Simulation summary

| Crystal | Space group | Theory | Remark | Top optical phonon [cm⁻¹] |
|---|---|---|---|---|
| Ge5STe4 | C2/m | GGA-PBEsol | without LO-TO splitting | 165 |